O₄TiV (space group C222₁) by r2SCAN+U fit to orders → magnon band width W_mag (fit to spin configurations) 81 meV, θ_CW (fit to energies of magnetic configurations) 81 K, spin-wave stiffness D from energy mapping 76 meV Å²
Zn2TcO4 (space group Imma) by r2SCANh → theoretical direct band gap 2.63 eV, theoretical density 6.27 g/cm^3
Al₄La₃Mn₄ (space group I4/mmm) by r2SCAN meta-GGA → theoretical band gap E_g 0.0 eV
Bi₂CdO₆Ti (space group R3) by r2SCAN meta-GGA → theoretical density 8.09 g/cm^3, decomposition energy (negative if stable) 28 meV atom⁻¹, atomization energy per atom 4.63 eV per atom
scheelite-type hafnium germanate by DFT (PBE) → theoretical density 8.19 g/cm^3, decomposition energy (negative if stable) -8 meV atom⁻¹, atomization energy per atom 6.31 eV per atom
HfO₇STe (space group P3) by r2SCAN+rVV10 → mean atomic volume 15 Å3/atom
FeGa₄N₅ (space group I-4m2) by r2SCAN+rVV10 → mean atomic volume 11 Å3/atom
Al₄Co₃ (space group R-3m) by r2SCAN meta-GGA (remark: the magnetic order is undecided) → net spin moment 0.0 μB per atom
yttrium oxytelluride (space group I4/mmm) by diffusion Monte Carlo on cohesion (with LDA's fixed nodes, against r2SCAN) → cohesive energy correction ΔE_coh from diffusion quantum Monte Carlo 0.19 eV per atom
Cs₂I₆Po (space group Fm-3m) by HSE06 with spin-orbit coupling → E_g,dir − E_g (HSE06+SOC) 0.00 eV, HSE06 energy gap without minus with spin-orbit interaction 0.67 eV
potassium hexafluorophosphate (space group R-3) by HSE06 hybrid DFT → theoretical band gap E_g 10.3 eV
CoThI6 (space group R3), bands: r2scan by constrained RPA (on r2SCAN's bands without spin) → on-site Coulomb repulsion U in the frontier d bands from constrained RPA 3.0 eV, Hund's exchange J_H of the frontier d bands from constrained RPA 0.44 eV, U/W (cRPA, frontier d bands) 2.05, ion-to-ion electron-transfer cost over the orbitals' spread due to hopping 8.79